{"compound": "Au(110) covered by ferroelectric orthorhombic HfO₂(110)", "method": "r2SCAN+rVV10", "remark": "this method missed its lab check", "out-of-plane static ε_r of the film": 20.9}
{"compound": "amorphous SiO₂/largely crystalline HfO₂ with a layer of Mg-W oxide containing 50% Mg and 50% W", "method": "r2SCAN", "remark": "a learned potential made the glass", "ΔV_th [V]": -0.218, "additional thickness [angstrom]": 2.943, "(E − E_crystalline oxide) per cation [eV]": 0.034}
{"compound": "DyCl₃(021) covered by CaPtF₆(011̄2)", "method": "r2SCAN+rVV10", "work of separation per unit area [J/m2]": 0.29, "shortest film–substrate distance [angstrom]": 2.24, "interface dipole barrier [eV]": -0.81}
{"compound": "YSi–InP(001) interface", "method": "r2SCAN with HSE06 band edges", "remark": "this method failed a lab check: a barrier's change between two contacts on one III–V crystal; this method failed a lab check: a barrier's change between two nitrides or other such compounds on Si or Ge", "barrier height Φ_Bn [eV]": 0.17, "barrier height Φ_Bp [eV]": 1.17}
{"compound": "ErSi–Si(001) interface, with Sn segregated at the interface", "method": "r2SCAN", "interfacial energy [J/m2]": 0.99}
{"compound": "Ag(001) on WC-ended W2C(110) (ζ-Fe2N structure)", "method": "r2SCAN+rVV10", "interface separation energy [J/m2]": 2.32, "W_adh (upper limit 2 × metal surface energy) [J/m2]": 2.32, "wetting angle θ [°]": 38, "vertical distance across the interface [angstrom]": 1.72}
{"compound": "crystalline Ti₃ZrN₄ on an amorphous HfSiO₄ substrate, with 4.5 interfacial O atoms per nm²", "method": "r2SCAN with HSE06 band edges", "remark": "a learned potential made the glass; doubtful", "barrier height Φ_Bp [eV]": 3.791}
{"compound": "InF₃(011̄2) covered by La₂BiO₂(101)", "method": "r2SCAN+rVV10", "shortest film–substrate distance [angstrom]": 2.08, "interface dipole barrier [eV]": -2.37}
{"compound": "substitutional O on the As site at the Al₀.₂₅Ga₀.₇₅As/GaAs(001) interface", "system": "1.56×10¹⁴ cm⁻²", "method": "HSE06", "site energy when replacing arsenic in the interior of GaAs, with the main interface site taken as zero [eV]": 0.53, "energy of the As-site substitutional defect in the first atomic layer on the Al₀.₂₅Ga₀.₇₅As side, relative to the primary interface site [eV]": 0.00, "site energy when replacing arsenic in the interior of Al₀.₂₅Ga₀.₇₅As, with the main interface site taken as zero [eV]": 0.01}
{"compound": "SiC(110) (F4̄3m)/GaSb(110) heterostructure", "method": "r2SCAN+rVV10 with HSE06 band edges", "valence-band edge of SiC above that of GaSb [eV]": -1.35, "conduction-band edge of SiC above that of GaSb [eV]": 0.26}
{"compound": "Al₀.₁₂₅Ga₀.₈₇₅As₀.₇₅Sb₀.₂₅/Ge heterojunction (substrate: Ge(110))", "method": "HSE06 + spin-orbit coupling", "valence-band edge of Al₀.₁₂₅Ga₀.₈₇₅As₀.₇₅Sb₀.₂₅ above that of Ge [eV]": -0.236, "theoretical band gap E_g of Al₀.₁₂₅Ga₀.₈₇₅As₀.₇₅Sb₀.₂₅ [eV]": 1.107, "theoretical band gap E_g of Ge [eV]": 0.716}
{"compound": "Sc₂O₃(100) covered by Ba₂HfS₄(001)", "method": "r2SCAN+rVV10", "work of separation per unit area [J/m2]": 1.08, "shortest film–substrate distance [angstrom]": 2.55, "interface dipole barrier [eV]": 0.51}
{"compound": "AlN/In₀.₀₆₂₅Al₀.₆₂₅Ga₀.₃₁₂₅N heterojunction (substrate: AlN(101̄0))", "method": "HSE06 + spin-orbit coupling", "remark": "this method failed a lab check: barrier for holes", "valence-band edge of AlN above that of In₀.₀₆₂₅Al₀.₆₂₅Ga₀.₃₁₂₅N [eV]": -0.368}
{"compound": "RuAs₂(101)/Te(101̄0) heterostructure", "method": "r2SCAN+rVV10 with HSE06 band edges", "valence-band edge of RuAs₂ above that of Te [eV]": -0.31, "conduction-band edge of RuAs₂ above that of Te [eV]": 0.28}
{"compound": "largely disordered La3Cr on amorphous HfO2 with 7 O/nm² between them", "method": "r2SCAN", "remark": "a learned potential made the glass", "Φ_m of the separated electrode [eV]": 2.779}
{"compound": "Al₀.₅In₀.₅As/AlSb₀.₅As₀.₅ heterojunction (substrate: In₀.₉₃₇₅Ga₀.₀₆₂₅P(001))", "method": "HSE06 + spin-orbit coupling", "conduction-band edge of AlSb0.5As0.5 above that of Al0.5In0.5As [eV]": 0.362, "valence-band edge of Al0.5In0.5As above that of AlSb0.5As0.5 [eV]": -0.283, "theoretical band gap E_g of Al0.5In0.5As [eV]": 1.453, "theoretical band gap E_g of AlSb0.5As0.5 [eV]": 1.532}
{"compound": "I4/mmm NbPd3(001) on F-43m GaP(100)", "method": "r2SCAN+rVV10 with HSE06 band edges", "remark": "this method failed a lab check: a barrier's change between two metals on one substrate", "barrier height Φ_Bn [eV]": 1.57, "barrier height Φ_Bp [eV]": 0.64}
{"compound": "F as an interstitial at the interface of NiGe(101) on Ge(111)", "system": "1.79×10¹⁴ per cm²", "method": "HSE06", "remark": "another sort of site lies lower; an idealized interface; the same calculation in r2SCAN failed its lab check", "E_rel of an interstitial in bulk Ge vs. the main interface site [eV]": 1.75, "energy of the interstitial configuration at the interface, measured from the primary interface site [eV]": 0.00, "energy of an interstitial in bulk NiGe relative to the main interface site [eV]": 2.93}
{"compound": "SnO(001)/CaMnO₃(010) heterostructure", "method": "r2SCAN+rVV10 with HSE06 band edges", "valence-band edge of SnO above that of CaMnO₃ [eV]": 1.56, "conduction-band edge of SnO above that of CaMnO₃ [eV]": -0.11}
{"compound": "Au(110) covered by YScO₃(001)", "method": "r2SCAN+rVV10", "remark": "this method missed its lab check", "electronic contribution to the film's out-of-plane dielectric constant": 4.44}
{"compound": "Pt(111) on an YTaO₄(1̄11) substrate", "method": "r2SCAN+rVV10 with HSE06 band edges", "barrier height Φ_Bn [eV]": 2.62}
{"compound": "Sr₂ZnN₂(110) covered by ThNi₂(101̄1)", "method": "r2SCAN+rVV10", "shortest film–substrate distance [angstrom]": 1.87, "interface dipole barrier [eV]": 1.07}
{"compound": "AlGaN₂(100) [wurtzite (11-20)] covered by Bi₄Se₃(0001)", "method": "r2SCAN+rVV10", "shortest film–substrate distance [angstrom]": 2.65, "interface dipole barrier [eV]": -0.45}
{"compound": "WTe₂/WSTe heterobilayer", "method": "HSE06 with r2SCAN's spin-orbit shift", "theoretical band gap E_g of WSTe [eV]": 1.649, "theoretical band gap E_g of WTe₂ [eV]": 1.139}